DFT results

Formula; Space group; Case; Functional; Remark; Result; experimental value
Sr5Al9; R-3m; +1% biaxial strain in the (0001) plane; GGA-PBE; -; "DOS within ~0.4 eV of EF 0.454 states/eV per atom; energy relative to the unstrained structure 1.479 meV atom⁻¹; mean in-plane normal stress in the tension-positive convention 0.985 GPa"; -
Ta2Nb5VN8; P3m1; at 12 GPa; GGA-PBEsol; -; DOS within ~0.4 eV of EF 0.369 states/eV per atom; -
TaW2MoSe8; Pmm2; -; r2SCAN+rVV10; -; DOS within ~0.4 eV of EF 0.303 states/eV per atom; -
orthorhombic intermetallic Fe₆Co₅Ni; Pmmm; -; GGA-PBE; -; "DOS within ~0.4 eV of EF 0.842 states/eV per atom; electron spin polarization in an energy window around EF -62.29 %; maximum local spin moment 2.807 μB"; -
monoclinic PbSi₅C₅Sn; Cm; on the lattice of GeSi5C5Sn; GGA-PBE; -; DOS within ~0.4 eV of EF 0.181 states/eV per atom; -
trigonal bismuth sulfide Bi₂S; P3̄m1; -; r2SCAN+D3(BJ)-ATM+SOC; -; DOS within ~0.4 eV of EF 0.308 states/eV per atom; -
Ba4BiSb; I4mm; -; GGA-PBEsol; -; DOS within ~0.4 eV of EF 0.555 states/eV per atom; -
orthorhombic CoNi₃Ge₂Si₂; Pmm2; -1.2% uniaxial strain along [010]; GGA-PBEsol; -; "DOS within ~0.4 eV of EF 0.379 states/eV per atom; energy relative to the unstrained structure 0.332 meV atom⁻¹; uniaxial tensile stress (negative in compression) -0.320 GPa"; -
orthorhombic intermetallic TiVGa₅; Pmc2₁; -; PW91; -; DOS within ~0.4 eV of EF 0.493 states/eV per atom; -
Cd2Re2O7; Fd-3m; -; WC; -; "DOS within ~0.4 eV of EF 0.597 states/eV per atom; maximum local spin moment 0.008 μB"; -
rhombohedral cobalt chromium iron oxide Co₂CrFe₃O₈; R3̄m; -0.75% biaxial strain in the (0001) plane; GGA-PBE; -; "DOS within ~0.4 eV of EF 0.720 states/eV per atom; electron spin polarization in an energy window around EF -5.70 %; maximum local spin moment 3.455 μB; energy relative to the unstrained structure 1.001 meV atom⁻¹; mean in-plane normal stress in the tension-positive convention -1.938 GPa"; -
monoclinic CsMnAs₂Te₇; C2; -; BLYP; -; "DOS within ~0.4 eV of EF 0.441 states/eV per atom; electron spin polarization in an energy window around EF -10.85 %; maximum local spin moment 2.745 μB"; -
HfZrN2; P4mm; +2% biaxial strain in the (001) plane, other dimensions held; GGA-PBE; doubtful; DOS within ~0.4 eV of EF 0.316 states/eV per atom; -
hexagonal niobium selenide Nb₃Se₄; P6₃/m; on the lattice of Nb3Te4; WC; -; DOS within ~0.4 eV of EF 0.678 states/eV per atom; -
orthorhombic titanium vanadium cobalt silicide TiVCo₂Si₂; Pmc2₁; +2.4% uniaxial strain along [001]; vdW-DF-cx; -; DOS within ~0.4 eV of EF 0.772 states/eV per atom; -
LaMn4Ga8; I4/mmm; -; GGA-PBEsol; -; "DOS within ~0.4 eV of EF 0.604 states/eV per atom; electron spin polarization in an energy window around EF -15.66 %; maximum local spin moment 2.218 μB"; -
trigonal ordered SnS₀.₂₅Te₁.₇₅; P3m1; on the lattice of Mo4STe7; rev-vdW-DF2; -; DOS within ~0.4 eV of EF 0.645 states/eV per atom; -
hexagonal molybdenum rhenium sulfide Mo₃ReS₈; P6̄m2; -4.5% uniaxial strain along [1-100]; DFT-LDA; -; DOS within ~0.4 eV of EF 0.234 states/eV per atom; -
orthorhombic ordered Ta₀.₅Nb₀.₅WSe₄; Pmm2; +0.8% biaxial strain in the (010) plane; GFN1-xTB (tight binding); -; "DOS within ~0.4 eV of EF 0.461 states/eV per atom; energy relative to the unstrained structure 1.215 meV atom⁻¹; mean in-plane normal stress in the tension-positive convention 1.318 GPa"; -
Pb3Hg3S2Se4; P4mm; -; GGA-PBE; doubtful; DOS within ~0.4 eV of EF 0.210 states/eV per atom; -
trigonal TiNb₃Si₂C₆; P3m1; -; r²SCAN; -; DOS within ~0.4 eV of EF 0.268 states/eV per atom; -
monoclinic WSeTe; Pm; +2% biaxial strain in the (001) plane; GGA-PBE; -; DOS within ~0.4 eV of EF 0.321 states/eV per atom; -
C14 TiMn₂; -; +2.4% biaxial strain in the (0001) plane, other dimensions held; GGA-PBE; -; "DOS within ~0.4 eV of EF 1.280 states/eV per atom; electron spin polarization in an energy window around EF 19.37 %; maximum local spin moment 0.819 μB; energy relative to the unstrained structure 19.46 meV atom⁻¹; mean in-plane normal stress in the tension-positive convention 9.951 GPa"; -
orthorhombic Ti₂CN; Cmmm; +1.5% shear strain between [100] and [010]; DFT-LDA; -; DOS within ~0.4 eV of EF 0.308 states/eV per atom; -
Li; Fm-3m; -; r²SCAN; -; DOS within ~0.4 eV of EF 0.436 states/eV per atom; -
Ti3Ta2Nb2N7; R3m; -; GGA-PBE; -; DOS within ~0.4 eV of EF 0.437 states/eV per atom; -
orthorhombic indium lithium oxide InLi₇O₄; Pmmm; -; GGA-PBE; -; DOS within ~0.4 eV of EF 0.230 states/eV per atom; -
orthorhombic intermetallic CoAl₂; Fddd; -; PW91; -; DOS within ~0.4 eV of EF 0.617 states/eV per atom; -
rhombohedral cobalt nickel silicide Co₃Ni₂Si₁₀; R3̄m; -3% uniaxial strain along [1-100], other dimensions held; DFT-LDA; -; DOS within ~0.4 eV of EF 0.227 states/eV per atom; -
hexagonal SbB₂As₃; P6̄m2; -; optB88-vdW; -; DOS within ~0.4 eV of EF 0.158 states/eV per atom; -
CsCl-type HgMn; Pm3̄m; -1% uniaxial strain along [001]; GGA-PBEsol; -; "DOS within ~0.4 eV of EF 0.586 states/eV per atom; maximum local spin moment 3.550 μB; energy relative to the unstrained structure -0.096 meV atom⁻¹; uniaxial tensile stress (negative in compression) 0.023 GPa"; unstrained HgMn (Pm-3m): ordered moment = 3.7 μB (powder, for Mn, neutron diffraction)
hexagonal zirconium tungsten boride ZrWB₄; P6̄m2; -; GGA-PBE; -; DOS within ~0.4 eV of EF 0.192 states/eV per atom; -